Calculated properties

LAK on r²SCAN geometries predicts that InAlP₂ (P-4m2) containing 1.4×10²¹ Si atoms/cm³ in place of 12.5% of the In atoms (ordered alloy, periodically repeated neutral dopants, lattice constants fixed at the undoped r2SCAN values, no SOC) (remark: the same calculation in HSE06 missed its lab check; the sampled k-points may miss some valleys) has an optical (conductivity) effective mass of electrons of 0.495 m0 and an unscreened free-carrier plasma energy of 1.95 eV.

TASK on r²SCAN geometries gives Sb:MgZnO₂ (Pmc2₁) at [Sb] = 6.6×10²⁰ cm⁻³, i.e. 3.12% of the Mg sites (ordered alloy, periodically repeated neutral dopants, lattice constants fixed at the undoped r2SCAN values, no SOC) (remark: the same calculation in HSE06 missed its lab check; the mass is rough, as the band is strongly mixed) an optical (conductivity) effective mass of electrons of 0.646 m0 and an unscreened free-carrier plasma energy of 1.19 eV.